Computed values

| compound | symmetry | method | result |
|---|---|---|---|
| Ti₃Ir₄Al | Pmma | DFT-r2SCAN | unscreened plasma frequency 3.55 eV; rms Fermi velocity ⟨v_F²⟩^(1/2) 3.13 ×10⁵ m/s; ρ·λ 13.0 ×10⁻¹⁶ Ω m²; smallest principal plasma frequency 2.16 eV; maximum Drude plasma frequency 4.15 eV; ρ0λ along the best axis 9.83 ×10⁻¹⁶ Ω m² |
| VIr₂Pt | Ama2 | DFT-r2SCAN | unscreened plasma frequency 3.90 eV; rms Fermi velocity ⟨v_F²⟩^(1/2) 3.58 ×10⁵ m/s; ρ·λ 13.1 ×10⁻¹⁶ Ω m²; smallest principal plasma frequency 3.44 eV; maximum Drude plasma frequency 4.19 eV; ρ0λ along the best axis 11.7 ×10⁻¹⁶ Ω m² |
| SrHgCd | P6̄m2 | DFT-r2SCAN | unscreened plasma frequency 4.81 eV; rms Fermi velocity ⟨v_F²⟩^(1/2) 6.38 ×10⁵ m/s; ρ·λ 14.9 ×10⁻¹⁶ Ω m²; smallest principal plasma frequency 4.77 eV; maximum Drude plasma frequency 4.82 eV; ρ0λ along the best axis 14.4 ×10⁻¹⁶ Ω m² |
| Tl₂Mn₂TiS₆ | C2/m | DFT-r2SCAN | unscreened plasma frequency 1.77 eV; rms Fermi velocity ⟨v_F²⟩^(1/2) 2.44 ×10⁵ m/s; ρ·λ 41.8 ×10⁻¹⁶ Ω m²; smallest principal plasma frequency 1.26 eV; maximum Drude plasma frequency 2.30 eV; ρ0λ along the best axis 27.5 ×10⁻¹⁶ Ω m² |
| La₂PdCu₅ | Cmcm | DFT-r2SCAN | unscreened plasma frequency 3.47 eV; rms Fermi velocity ⟨v_F²⟩^(1/2) 4.07 ×10⁵ m/s; ρ·λ 17.7 ×10⁻¹⁶ Ω m²; smallest principal plasma frequency 2.44 eV; maximum Drude plasma frequency 3.94 eV; ρ0λ along the best axis 14.3 ×10⁻¹⁶ Ω m² |
| SmRhBi | Pnma | DFT-r2SCAN | unscreened plasma frequency 3.41 eV; rms Fermi velocity ⟨v_F²⟩^(1/2) 4.36 ×10⁵ m/s; ρ·λ 19.4 ×10⁻¹⁶ Ω m²; smallest principal plasma frequency 2.94 eV; maximum Drude plasma frequency 3.97 eV; ρ0λ along the best axis 14.1 ×10⁻¹⁶ Ω m² |
| YMgAuGa | F-43m | DFT-r2SCAN | unscreened plasma frequency 5.94 eV; rms Fermi velocity ⟨v_F²⟩^(1/2) 10.0 ×10⁵ m/s; ρ·λ 14.0 ×10⁻¹⁶ Ω m² |
| Sr₂Ag₆ZnIn | C2/m | DFT-r2SCAN | unscreened plasma frequency 3.99 eV; rms Fermi velocity ⟨v_F²⟩^(1/2) 5.99 ×10⁵ m/s; ρ·λ 20.1 ×10⁻¹⁶ Ω m²; smallest principal plasma frequency 3.23 eV; maximum Drude plasma frequency 4.91 eV; ρ0λ along the best axis 14.0 ×10⁻¹⁶ Ω m² |
| V₃PdN | Cmcm | DFT-r2SCAN | unscreened plasma frequency 1.77 eV; rms Fermi velocity ⟨v_F²⟩^(1/2) 1.50 ×10⁵ m/s; ρ·λ 26.0 ×10⁻¹⁶ Ω m²; smallest principal plasma frequency 1.44 eV; maximum Drude plasma frequency 2.12 eV; ρ0λ along the best axis 19.3 ×10⁻¹⁶ Ω m² |
| Sc₆AuAl₅ | Cmmm | DFT-r2SCAN | unscreened plasma frequency 2.84 eV; rms Fermi velocity ⟨v_F²⟩^(1/2) 3.44 ×10⁵ m/s; ρ·λ 22.0 ×10⁻¹⁶ Ω m²; smallest principal plasma frequency 2.24 eV; maximum Drude plasma frequency 3.28 eV; ρ0λ along the best axis 16.5 ×10⁻¹⁶ Ω m² |
| Ca6AgIn2 | P-3m1 | DFT-r2SCAN | unscreened plasma frequency 1.26 eV; rms Fermi velocity ⟨v_F²⟩^(1/2) 3.21 ×10⁵ m/s; ρ·λ 111 ×10⁻¹⁶ Ω m²; smallest principal plasma frequency 1.21 eV; maximum Drude plasma frequency 1.34 eV; ρ0λ along the best axis 101 ×10⁻¹⁶ Ω m² |
| Mg₂RhGa₃ | P6₃/mmc | DFT-r2SCAN | unscreened plasma frequency 5.27 eV; rms Fermi velocity ⟨v_F²⟩^(1/2) 7.07 ×10⁵ m/s; ρ·λ 13.5 ×10⁻¹⁶ Ω m²; smallest principal plasma frequency 5.07 eV; maximum Drude plasma frequency 5.65 eV; ρ0λ along the best axis 11.9 ×10⁻¹⁶ Ω m² |
| Tb₂CdGe₂ | P4/mbm | DFT-r2SCAN | unscreened plasma frequency 2.89 eV; rms Fermi velocity ⟨v_F²⟩^(1/2) 4.95 ×10⁵ m/s; ρ·λ 30.7 ×10⁻¹⁶ Ω m²; smallest principal plasma frequency 2.60 eV; maximum Drude plasma frequency 3.41 eV; ρ0λ along the best axis 20.6 ×10⁻¹⁶ Ω m² |
| Co₅Ni₆Rh | Cmmm | DFT-r2SCAN | unscreened plasma frequency 6.28 eV; rms Fermi velocity ⟨v_F²⟩^(1/2) 4.97 ×10⁵ m/s; ρ·λ 7.66 ×10⁻¹⁶ Ω m²; smallest principal plasma frequency 6.10 eV; maximum Drude plasma frequency 6.41 eV; ρ0λ along the best axis 7.41 ×10⁻¹⁶ Ω m² |
| Zr₂Co₃Ge | P6₃/mmc | DFT-r2SCAN | unscreened plasma frequency 2.21 eV; rms Fermi velocity ⟨v_F²⟩^(1/2) 1.88 ×10⁵ m/s; ρ·λ 20.4 ×10⁻¹⁶ Ω m²; smallest principal plasma frequency 1.94 eV; maximum Drude plasma frequency 2.67 eV; ρ0λ along the best axis 14.3 ×10⁻¹⁶ Ω m² |
| Sc₅Ir₆In | Immm | DFT-r2SCAN | unscreened plasma frequency 2.09 eV; rms Fermi velocity ⟨v_F²⟩^(1/2) 5.07 ×10⁵ m/s; ρ·λ 62.1 ×10⁻¹⁶ Ω m²; smallest principal plasma frequency 1.92 eV; maximum Drude plasma frequency 2.19 eV; ρ0λ along the best axis 60.0 ×10⁻¹⁶ Ω m² |
| Y₂Co₅Si₄ | Fmmm | DFT-r2SCAN | unscreened plasma frequency 2.54 eV; rms Fermi velocity ⟨v_F²⟩^(1/2) 2.57 ×10⁵ m/s; ρ·λ 21.2 ×10⁻¹⁶ Ω m²; smallest principal plasma frequency 2.18 eV; maximum Drude plasma frequency 2.89 eV; ρ0λ along the best axis 18.0 ×10⁻¹⁶ Ω m² |
| pyrite-type PdSe₂ | - | DFT-r2SCAN | unscreened plasma frequency 3.49 eV; rms Fermi velocity ⟨v_F²⟩^(1/2) 4.02 ×10⁵ m/s; ρ·λ 18.4 ×10⁻¹⁶ Ω m² |
| Ca₃Cu₆P₅ | Pmmn | DFT-r2SCAN | unscreened plasma frequency 2.95 eV; rms Fermi velocity ⟨v_F²⟩^(1/2) 4.18 ×10⁵ m/s; ρ·λ 25.5 ×10⁻¹⁶ Ω m²; smallest principal plasma frequency 1.76 eV; maximum Drude plasma frequency 3.69 eV; ρ0λ along the best axis 16.6 ×10⁻¹⁶ Ω m² |
| BiInSn₂Te₄ | I4̄m2 | r2SCAN+rVV10 | unscreened plasma frequency 2.67 eV; rms Fermi velocity ⟨v_F²⟩^(1/2) 6.19 ×10⁵ m/s; ρ·λ 47.8 ×10⁻¹⁶ Ω m²; smallest principal plasma frequency 2.28 eV; maximum Drude plasma frequency 2.84 eV; ρ0λ along the best axis 44.2 ×10⁻¹⁶ Ω m² |
| ScCr₂B₆ | P6/mmm | DFT-r2SCAN | unscreened plasma frequency 2.96 eV; rms Fermi velocity ⟨v_F²⟩^(1/2) 3.73 ×10⁵ m/s; ρ·λ 23.7 ×10⁻¹⁶ Ω m²; smallest principal plasma frequency 2.87 eV; maximum Drude plasma frequency 3.01 eV; ρ0λ along the best axis 23.7 ×10⁻¹⁶ Ω m² |
| RuPdZnGa | Pmmm | DFT-r2SCAN | unscreened plasma frequency 5.12 eV; rms Fermi velocity ⟨v_F²⟩^(1/2) 6.39 ×10⁵ m/s; ρ·λ 13.0 ×10⁻¹⁶ Ω m²; smallest principal plasma frequency 4.07 eV; maximum Drude plasma frequency 5.91 eV; ρ0λ along the best axis 10.6 ×10⁻¹⁶ Ω m² |
| Zr₂FeCo₃ | P6₃/mmc | DFT-r2SCAN | unscreened plasma frequency 1.76 eV; rms Fermi velocity ⟨v_F²⟩^(1/2) 1.48 ×10⁵ m/s; ρ·λ 26.2 ×10⁻¹⁶ Ω m²; smallest principal plasma frequency 1.60 eV; maximum Drude plasma frequency 2.04 eV; ρ0λ along the best axis 21.1 ×10⁻¹⁶ Ω m² |
| LaMgRh₄ | F4̄3m | DFT-r2SCAN | unscreened plasma frequency 4.01 eV; rms Fermi velocity ⟨v_F²⟩^(1/2) 3.80 ×10⁵ m/s; ρ·λ 12.2 ×10⁻¹⁶ Ω m² |